Simulation summary

| Formula | Symmetry | Case | Method | Remark | Result |
|---|---|---|---|---|---|
| antiperovskite Sc$_{3}$AlC | #221 | - | LDA | - | density of states within about 0.2 eV of the Fermi level 0.242 states/eV per atom; shear modulus (Hill average) 90.72 GPa; Young's modulus (Hill average) 214.5 GPa; elastic constant C11 247.8 GPa; elastic constant C12 44.84 GPa; elastic constant C44 84.18 GPa |
| face-centered cubic rhodium metal | - | P = 10 GPa | LDA | - | density of states within about 0.2 eV of the Fermi level 1.252 states/eV per atom; mean Fermi velocity 6.335 10⁵ m/s |
| Ba$_{2}$MnNiO$_{6}$ | #123 | ε = +1% along [110], all other strain components zero | PBE | - | density of states within about 0.2 eV of the Fermi level 0.962 states/eV per atom; spin polarisation near the Fermi level 1.28 %; largest spin moment on one atom 2.397 μB; energy relative to the unstrained cell 0.877 meV/atom; uniaxial stress, positive in tension 2.482 GPa |
| ordered Ga$_{0.25}$Al$_{0.75}$S | #121 | - | PBEsol | - | density of states within about 0.2 eV of the Fermi level 0.074 states/eV per atom |
| ZrTiSi2 | P21/m | - | LDA | - | density of states within about 0.2 eV of the Fermi level 0.318 states/eV per atom |
| TaMo | R-3m | +4.5% biaxial strain in the (0001) plane | LAK | - | density of states within about 0.2 eV of the Fermi level 0.853 states/eV per atom |
| Ti$_{3}$Co$_{3}$GeSi$_{2}$ | #189 | P = 12 GPa | r²SCAN | - | density of states within about 0.2 eV of the Fermi level 0.634 states/eV per atom |
| lithium zinc antimonide (LiZnSb) | #129 | biaxially strained by +1.5% in the (100) plane | LAK | doubtful | density of states within about 0.2 eV of the Fermi level 0.038 states/eV per atom |
| PbBi | #12 | - | PBEsol | - | density of states within about 0.2 eV of the Fermi level 0.542 states/eV per atom |
| SbB$_{3}$N$_{4}$ | #44 | - | PBE+D3(BJ) | - | density of states within about 0.2 eV of the Fermi level 0.215 states/eV per atom |
| Ge$_{7}$C | #156 | biaxially strained by +0.8% in the (0001) plane | revTPSS | doubtful: the k-mesh, or the interpolation on it, may be too coarse | density of states within about 0.2 eV of the Fermi level 0.094 states/eV per atom |
| La$_{2}$FeScO$_{6}$ | #123 | using the La$_{2}$FeAlO$_{6}$ cell parameters | PBEsol | - | density of states within about 0.2 eV of the Fermi level 0.276 states/eV per atom; spin polarisation near the Fermi level -75.82 %; largest spin moment on one atom 1.777 μB |
| C40 tantalum disilicide | - | - | PBEsol | - | density of states within about 0.2 eV of the Fermi level 0.342 states/eV per atom |
| WIrO$_{4}$ | #187 | - | PBE | - | density of states within about 0.2 eV of the Fermi level 0.959 states/eV per atom |
| SiGe | P63/mmc | - | optB86b-vdW | - | density of states within about 0.2 eV of the Fermi level 0.379 states/eV per atom; mean Fermi velocity 11.11 10⁵ m/s; energy relative to the Imm2 structure 303.6 meV/atom |
| FeNiB$_{2}$ | #38 | biaxially strained by -0.5% in the (001) plane | PW91 | - | density of states within about 0.2 eV of the Fermi level 0.429 states/eV per atom; mean Fermi velocity 3.194 10⁵ m/s; spin polarisation near the Fermi level 8.01 %; largest spin moment on one atom 0.995 μB |